Simulation summary

1. Hf2Zr2C2SeS [P3m1], P3m1 order with 5% unlike pairs: HSE06 (remark: doubtful: it includes the strain energy of another functional's geometry) energy relative to the P-6m2 ordering with 32% unlike pairs 3.277 meV per atom